compound; space group; case; theory; remark; result
Zn₂CaSi₂; I4/mmm; at the r2SCAN equilibrium geometry; HSE06 + Boltzmann transport with a constant mean free path; "the same calculation in r2SCAN missed its lab check; a component's sign depends on the scattering that is assumed"; "ordinary weak-field Hall coefficient at 295 K (negative if electron-like) (field along a) 4.38 ×10⁻¹⁰ m³/C; ordinary weak-field Hall coefficient at 295 K (negative if electron-like) (field along c) -4.02 ×10⁻¹⁰ m³/C; ordinary weak-field Hall coefficient at 295 K (negative if electron-like) (averaged over directions) 1.58 ×10⁻¹⁰ m³/C"
gas-phase reaction Rh(dmap)3 + H2 → RhH(dmap)2 + Hdmap; -; dmap: 1-dimethylamino-2-propoxo; r2SCAN-D4//PBE0-D3(BJ); not checked against measurements; reaction enthalpy at 298 K -8.4 kJ/mol